DFT results

crystal	symmetry	functional	result
Sr2LaGaO	P4/mmm	r2SCAN+rVV10	Sr 4d partial density of states at the Fermi level per eV per Sr atom 0.20; La 5d partial density of states at the Fermi level per eV per La atom 0.34; La 4f partial density of states at the Fermi level per eV per La atom 0.031; Ga 4s partial density of states at the Fermi level per eV per Ga atom 0.002; Ga 4p partial density of states at the Fermi level per eV per Ga atom 0.23; O 2p partial density of states at the Fermi level per eV per O atom 0.003
Er<sub>5</sub>Sb<sub>3</sub>	P6<sub>3</sub>/mcm, no. 193	r2SCAN+rVV10	Er 5d partial density of states at the Fermi level per eV per Er atom 0.94; Sb 5s partial density of states at the Fermi level per eV per Sb atom 0.007; Sb 5p partial density of states at the Fermi level per eV per Sb atom 0.090